Calculated properties

crystal & symmetry & theory & result \\
\hline
Sc$_{2}$Ni$_{2}$Au & P4/mbm & r2SCAN & magnitude of the Ni quadrupole coupling constant 26.0 MHz; highest nuclear quadrupole resonance frequency of nickel 13.0 MHz \\
CsAg$_{3}$HfS$_{4}$ & P$\bar{4}$3m & r2SCAN+rVV10 & magnitude of the S quadrupole coupling constant 11.3 MHz; highest nuclear quadrupole resonance frequency of sulfur 5.67 MHz \\